PBEsol gives Tl2FeSe2 (Ibam) (remark: not the ground state; doubtful: it relaxed to a cell whose proportions differ from the given one's by over 8%) a formation energy of -0.21 eV per atom.
r2SCAN predicts that Ti8NiZn3 (P4/mmm) has a formation energy of -0.22 eV per atom.
HSE06 gives Zn4N (Pm-3m) (remark: doubtful: it includes the strain energy of another functional's geometry) a formation energy of 0.41 eV per atom.
PET-OMAD-S (machine-learned potential) gives Mg2CdZnTe4 (Cm) a formation energy of -0.59 eV per atom.
r2SCAN predicts that Cu2NCl (P-6m2) (remark: doubtful: it includes the strain energy of another functional's geometry) has a formation energy of 0.39 eV per atom.
HSE06 gives SrZnS2O8 (P-3) a formation energy of -1.97 eV per atom.
SCAN gives Ga2Si2O7 (C2/m) a formation energy of -2.59 eV per atom.
r2SCAN predicts that In3Ga2P2Bi3 (R3m) has a formation energy of -0.06 eV per atom.
HSE06 gives In2Al3As4Sb (I-4m2) a formation energy of -0.44 eV per atom.
PBEsol predicts that HfAgGe2 (P4/nmm) has a formation energy of -0.37 eV per atom.
RPA@r²SCAN predicts that Sc3PtZn2 (P-3m1) has a formation energy of -0.69 eV per atom.
PBEsol predicts that ZrRh6Au2 (Immm) has a formation energy of -0.20 eV per atom.